Calculated properties

According to r2SCAN meta-GGA, rock-salt SnTe in Fm-3m (+1% (111) biaxial strain) has a strain energy per atom of 1.375 meV per atom and an average of the two in-plane principal stresses (tension taken as positive) of 0.685 GPa. According to PET-MAD-S 1.6 (machine-learned potential), tetragonal ZrIn3 in I4/mmm (+1.2% (001) biaxial strain) has a strain energy per atom of 3.386 meV per atom and an average of the two in-plane principal stresses (tension taken as positive) of 2.016 GPa. According to DFT (PBEsol), tetragonal AgAlSnS4 in I-4 (-0.8% (001) biaxial strain) has a strain energy per atom of 0.304 meV per atom and an average of the two in-plane principal stresses (tension taken as positive) of -0.266 GPa. According to PET-OMat-S (machine-learned potential), tetragonal Sr2CaGaN3 in P4/mmm (+1.8% [110]/[001] shear strain) has a strain energy per atom of 0.647 meV per atom and a σ_shear of 0.640 GPa. At the Stillinger-Weber (force field) level, trigonal ordered ZnSe0.125Te0.875 in P3m1 ((10-10) in-plane biaxial strain of -3%, no out-of-plane cell relaxation) shows a strain energy per atom of 22.46 meV per atom and an average of the two in-plane principal stresses (tension taken as positive) of -4.909 GPa. At the MACE-MPA-0+D3(BJ) (machine-learned potential) level, Cd2Zn3S3Se2 in Imm2 (+1% biaxial strain in the (010) plane) shows a strain energy per atom of 1.554 meV per atom and an average of the two in-plane principal stresses (tension taken as positive) of 1.079 GPa. According to PET-OMAD-S (machine-learned potential), GeSi3 in R-3 (+1% uniaxial strain along [0001], other dimensions held) has a strain energy per atom of 0.697 meV per atom and a uniaxial stress (tension positive) of 1.213 GPa. According to r2SCAN+D4, RbBe2F5 in C2 (+4.5% shear strain between [010] and [100]) has a strain energy per atom of 1.836 meV per atom and a σ_shear of 0.949 GPa. According to r2SCAN+D3(BJ), TlSiS3 in P-31m (+1.5% biaxial strain in the (0001) plane) has a strain energy per atom of 4.110 meV per atom and an average of the two in-plane principal stresses (tension taken as positive) of 1.885 GPa. According to PET-MAD-S 1.6+D3(BJ) (machine-learned potential), β-V2O5 in P21/m (+2.4% uniaxial strain along [100]) has a strain energy per atom of 2.227 meV per atom and a uniaxial stress (tension positive) of 2.395 GPa. According to PET-OMAD-S+D3(BJ) (machine-learned potential), ZrSSe in P21/m (+1.5% biaxial strain in the (100) plane, other dimensions held) has a strain energy per atom of 4.370 meV per atom and an average of the two in-plane principal stresses (tension taken as positive) of 2.131 GPa. According to N12, trigonal MgCd2O3 in P-3m1 (-0.75% (0001) biaxial strain) has a strain energy per atom of 1.142 meV per atom and an average of the two in-plane principal stresses (tension taken as positive) of -1.833 GPa. According to DFT-LDA, Zn2SnSiN4 in I-4 (-1% biaxial strain in the (001) plane) has a strain energy per atom of 1.712 meV per atom and an average of the two in-plane principal stresses (tension taken as positive) of -2.443 GPa. At the PET-MAD-S 1.6 (machine-learned potential) level, rhombohedral perovskite LaAlO3 (+2.25% [1-100]/[11-20] shear strain) shows a strain energy per atom of 2.185 meV per atom and a σ_shear of 2.961 GPa. According to MACE-MPA-0 (machine-learned potential), K2NiF4-type Ca2SiO4 (+2% (100) biaxial strain) has a strain energy per atom of 8.001 meV per atom and an average of the two in-plane principal stresses (tension taken as positive) of 5.596 GPa. According to PET-MAD-S 1.6 (machine-learned potential), monoclinic SrAl4S7 in C2/c (ε_[010] = -1%, uniaxial) has a strain energy per atom of 0.450 meV per atom and a uniaxial stress (tension positive) of -0.584 GPa. According to GFN1-xTB (tight binding), spinel ZnGa2O4 (ε_[110] = +3%, uniaxial) has a strain energy per atom of 3.021 meV per atom and a uniaxial stress (tension positive) of 2.708 GPa. According to DFT (PBEsol), orthorhombic ordered Ga0.4Al0.6P0.8As0.2 in Imm2 (-1.2% (010) biaxial strain) has a strain energy per atom of 3.262 meV per atom and an average of the two in-plane principal stresses (tension taken as positive) of -2.113 GPa. At the rSCAN level, tetragonal Ga2AlNP2 in I-4m2 (-1.2% (001) biaxial strain) shows a strain energy per atom of 2.783 meV per atom and an average of the two in-plane principal stresses (tension taken as positive) of -2.144 GPa. According to PET-MAD-S 1.6 (machine-learned potential), AlBN2 in R3m (+2% biaxial strain in the (0001) plane) has a strain energy per atom of 11.30 meV per atom and an average of the two in-plane principal stresses (tension taken as positive) of 10.81 GPa. According to SevenNet-0 (machine-learned potential), cubic InB3N4 in P-43m ((111) in-plane biaxial strain of +2%, no out-of-plane cell relaxation) has a strain energy per atom of 13.41 meV per atom and an average of the two in-plane principal stresses (tension taken as positive) of 12.09 GPa. According to rVV10, SnPb3F4Br4 in Cm (+1.6% uniaxial strain along [010]) has a strain energy per atom of 1.085 meV per atom and a uniaxial stress (tension positive) of 0.808 GPa. At the r2SCAN meta-GGA level, zinc-blende BP in F-43m (ε_[110] = +2%, uniaxial) shows a strain energy per atom of 5.493 meV per atom and a uniaxial stress (tension positive) of 7.604 GPa. At the MS0 level, orthorhombic SrCaCdAsSb in Cmc21 (ε_[100] = +1%, uniaxial) shows a strain energy per atom of 0.675 meV per atom and a uniaxial stress (tension positive) of 0.772 GPa. According to GAM, tetragonal AgIn3Sb2Te2 in P-4m2 (+1% (001) biaxial strain) has a strain energy per atom of 0.893 meV per atom and an average of the two in-plane principal stresses (tension taken as positive) of 0.410 GPa. At the DFT (PBEsol) level, LaAuS2 in P21/m (+3.6% uniaxial strain along [100]) shows a strain energy per atom of 4.926 meV per atom and a uniaxial stress (tension positive) of 1.455 GPa. At the DFT (PBEsol) level, orthorhombic NbVO5 in Pmn21 ((001) in-plane biaxial strain of +2.4%, no out-of-plane cell relaxation) shows a strain energy per atom of 11.09 meV per atom and an average of the two in-plane principal stresses (tension taken as positive) of 5.255 GPa. At the WC level, cubic MgO2 (ε_[001] = -1.5%, uniaxial) shows a strain energy per atom of 1.452 meV per atom and a uniaxial stress (tension positive) of -3.237 GPa. At the PET-MAD-S 1.6 (machine-learned potential) level, monoclinic ordered BaMg0.5Cd0.5ZnSe3 in C2/m (+0.8% (010) biaxial strain) shows a strain energy per atom of 0.651 meV per atom and an average of the two in-plane principal stresses (tension taken as positive) of 0.522 GPa. According to r2SCAN meta-GGA, orthorhombic BeZn4Se3Te2 in Imm2 (ε_[010] = -1%, uniaxial) has a strain energy per atom of 0.632 meV per atom and a uniaxial stress (tension positive) of -0.855 GPa. At the SevenNet-l3i5 (machine-learned potential) level, monoclinic YAgSe2 in C2/m (-1% (010) biaxial strain) shows a strain energy per atom of 1.197 meV per atom and an average of the two in-plane principal stresses (tension taken as positive) of -0.737 GPa. At the SOGGA level, ZnSe (+3% axial strain along [001] at fixed cross-section) shows a strain energy per atom of 5.087 meV per atom and a uniaxial stress (tension positive) of 2.614 GPa.